crystal	space group	case	theory	Bader charge of the Be atom (defect charge 0) [e]
MgZn3Se4	P-43m	Be on Mg's site, an ordered alloy	DFT (r2SCAN)	1.64